Simulation summary

TaNbTi2C2 (P3m1), cell parameters taken from TaNbMo2C2; HSE06; density of states within about 0.2 eV of the Fermi level 0.752 states/eV per atom
Pd5Ag3 (Cmmm), -0.8% strain applied along the [010] axis; r2SCAN; density of states within about 0.2 eV of the Fermi level 0.749 states/eV per atom; energy relative to the unstrained cell 0.263 meV/atom; uniaxial stress, positive in tension -0.553 GPa